DFT (r2SCAN) gives gallium(II) oxide (Imm2, #44) a static relative permittivity of 7.6.
DFT (PBEsol) predicts that VWCN (P3m1) has a volume of 9.4 Å^3/atom.
HSE03 gives SnNi8Ge (C2/m, #12) (in the Pd8SnGe lattice) a DOS within ~0.2 eV of EF of 0.419 states/eV per atom, a spin polarization near the Fermi level of -17.35 % and a maximum local spin moment of 1.016 Bohr magnetons.
DD-RSH-CAM+SOC gives VCs2OF5 (I4mm, #107) a calculated direct gap Eg,dir of 8.682 eV.
HSEsol predicts that YCa2S3 (P-3m1, #164) has a DOS within ~0.2 eV of EF of 0.199 states/eV per atom.
PET-OMAD-S (machine-learned potential) gives Al2BiSbTe4 (P2/m) a volume of 27.0 Å^3/atom.
DFT (PBEsol) predicts that NbTiMg2O6 (R3, #146) has a volume of 10.6 Å^3/atom.
HSE06+D3(BJ) predicts that SnHfS4 (P3m1, #156) (under biaxial strain of +1.5% in the (0001) plane, other dimensions fixed) has a calculated direct gap Eg,dir of 2.710 eV.